Calculated properties

crystal; symmetry; theory; result
Na1 O2 Ru1; C2/m; HSE06; maximum absolute site-projected moment within Ru spheres 0.68 μ_B
Ca3 Ga8 Pd3; Immm; r2SCAN; "Ca-3d N(E_F) per eV per Ca atom 0.23; Pd-4d N(E_F) per eV per Pd atom 0.16; Ga-4s N(E_F) per eV per Ga atom 0.031; Ga-4p N(E_F) per eV per Ga atom 0.28"
Ag4Zn3Ga; P4/mmm; r2SCAN; "imaginary part of the dielectric constant due to interband transitions at 3 eV 7.8; imaginary part of the dielectric constant due to interband transitions at 5 eV 3.0"
Bi1 C1 Si1 Y4; Cmcm; r2SCAN; calculated E_gap 0.0 eV
AgInF4; Cmmm; r2SCAN; "∂E_g/∂p -49.3 meV/GPa; calculated hydrostatic deformation potential of the gap (dE_g/dlnV) 2.52 eV; calculated change in the smallest direct energy gap per unit volumetric strain 2.51 eV; bulk modulus 51.2 GPa"
C₈H₄O₄Sn; C2; r2SCAN+rVV10; bulk modulus B 17 GPa
tin sesquioxide; C2/m; HSE06; "calculated minimum vertical gap between the valence and conduction bands 2.62 eV; calculated band gap including spin-orbit coupling 2.01 eV; calculated spin-orbit-corrected direct band-gap energy 2.61 eV"
Cu1 Ge1; P6₃/mmc; r2SCAN; bulk modulus B 108 GPa